Simulation summary

hybrid DFT (HSE06) predicts that a (11-20)-oriented surface of Cd3Mg2SeTe4 (R3m, no. 160) (4.5 Å film) has a mean NN distance of 2.679 Å, a distance between the top and bottom atomic planes of the slab of 2.915 Å and a minimum nearest-neighbour distance of 2.515 Å.